First-principles data

When Sn on S's site in Zn4SeS3 [P-43m] (an ordered alloy) is calculated with HSE06 hybrid DFT, the shortest Sn–S separation, defect charge +4 is 2.65 Å, the off-center distance of the Sn dopant, charge state +4 is 1.45 Å, the shortest Sn–Zn separation, defect charge +2 is 2.74 Å, the off-center distance of the Sn dopant, charge state +2 is 0.17 Å, the shortest Sn–Zn separation, defect charge +1 is 2.62 Å and the off-center distance of the Sn dopant, charge state +1 is 0.12 Å.